alpha-TeVO4 in P21/c, +1.5% biaxial strain in the (100) plane by HSEsol -> magnetic moment 0.17 μB per atom
VSn2S6 in C2/m by r2SCAN+D3(BJ) -> magnetic moment 0.11 μB per atom
NpAsTe in P4/nmm by DFT-HSE06 -> magnetic moment 1.16 μB per atom
BaLuCuFeO5 in P4mm, uniaxial strain ε = +1.5% along [110] by DFT-PBEsol (remark: not the ground state) -> magnetic moment 0.48 μB per atom
Mn2Rh3As in P-3m1, lattice fixed to that of Mn2Rh3Sb by DFT-PBEsol -> magnetic moment 1.62 μB per atom
Tl2MnF4 in I4/mmm, lattice fixed to that of Cs2MnF4 by rSCAN -> magnetic moment 0.71 μB per atom
MnSb4Se7 in C2/m, magnetic configuration: parallel by LDA+U -> magnetic moment 0.42 μB per atom
WIr3Co2 in C2/m by BEEF-vdW -> magnetic moment 0.43 μB per atom